Computed values

1. ruthenium gold nickel silicide (RuAuNi$_{4}$Si$_{6}$) (Pmm2, orthorhombic): r2SCAN volume per atom 12 Å^3/atom